compound	symmetry	functional	enthalpy of mixing ΔH_mix from the Fmmm end members CrPtNi6 and MoPtNi6 [meV atom⁻¹]	isotropic Poisson ratio (VRH)	longitudinal sound speed in the polycrystalline material [km s⁻¹]	polycrystalline shear wave velocity [km s⁻¹]	Debye temperature from elastic constants [K]
CrMoPt2Ni12	Cmmm	GGA-PBEsol	2.577	0.318	5.722	2.956	438.6